r2SCANh run on Ca2HoTaO6 (P21/c, #14) finished: density ρ = 6.71 g/cm^3, energy relative to competing phases = -2 meV per atom
r2SCAN run on Pt4Cu5Al (P-1, #2) finished: shear elastic modulus = 63 GPa, Young modulus = 171 GPa
r2SCAN run on Cd2Nb2O7 (Fd-3m, #227), (3 3 1)-oriented surface (remark: may be polar) finished: surface energy = 1.3 J m⁻²
r2SCAN0 run on cubic Sc2O3 (Ia-3, #206) finished: ΔH_f = -4.0 eV atom⁻¹ [experiment: formation enthalpy = -3.9604 eV/atom]
r2SCAN run on Ga4C3 (R-3m), (0001) surface finished: surface energy = 0.5 J m⁻²
r2SCAN+U run on Rb6Mn3Cl14 (P3, #143) finished: atomic volume = 34 Å³ per atom
r2SCAN run on Sr3Ag4Ga4 (Immm), (107) surface finished: surface energy = 0.7 J m⁻²
r2SCAN+U run on ZnCrP2O7 (P21/c, #14) finished: incompressibility = 95 GPa
PBEsol run on MnNi5 (Cmmm, #65) finished: mean current spin polarization ⟨P⟩ (e-ph scattering only) = 64 %, max. current spin polarization P_max over all directions (e–ph scattering only) = 72 %, abs(mean current spin polarization), e–ph scattering only = 64 %, intrinsic (phonon-limited) resistivity along the easy transport direction at room temperature = 4.98 uOhm cm
HSE06 run on CuRuO4 (Pnc2, #30) finished: ΔH_f = -0.6 eV atom⁻¹
r2SCAN run on BaSi6N8 (Imm2, #44) finished: ΔH_f = -1.3 eV atom⁻¹
r2SCAN+rVV10 run on AgCdAlTe3 (I-42d, #122) finished: net magnetization = 0.0 μB per atom
r2SCAN+rVV10 run on Tb5BiTe5 (C2/m, #12), (1 0 1)-oriented surface finished: surface energy = 0.6 J m⁻²
HSE06 run on NaPtGaO4 (Imma, #74) finished: 300 K lattice thermal conductivity (LTC) along a from the Peierls–Boltzmann equation using HSE06 = 17.26 W/(m·K), bb component of the lattice thermal conductivity tensor at room temperature (BTE with HSE06 force constants) = 27.86 W/(m·K), c-axis lattice thermal conductivity at room temperature from the Boltzmann transport equation with HSE06 = 19.21 W/(m·K), phonon mean-free-path at a normalised accumulated thermal conductivity of 0.5 at room temperature (Peierls–Boltzmann equation, HSE06) = 130.9 nm, Tr(κ_L)/3 of the isotope-pure crystal at room temperature from the phonon Boltzmann equation with HSE06 = 21.55 W/(m·K), four-phonon scattering fraction for heat-carrying phonons at room temperature (BTE, HSE06) = 3.9 %
r2SCAN+rVV10 run on Na2NpSe3 (C2/m, #12) finished: atomic volume = 26 Å³ per atom
r2SCAN run on PuNi3-type YIr3, (11-26)-oriented surface finished: surface energy = 2.1 J m⁻²